crystal; functional; remark; reaction energy (each species adsorbed separately) [eV]
c-[C(C(C)(CH))CCC(CH3)(O)CHCH]* + O* → c-[C(C(C)2)CCC(CH3)(O)CHCH]* + OH* on Ru(10-11); r2SCAN+rVV10//rev-vdW-DF2; not checked against measurements; 0.75
dissociation of adsorbed CHNH into adsorbed CNH and H on Mo(111); RPBE//rev-vdW-DF2; not checked against measurements; -0.43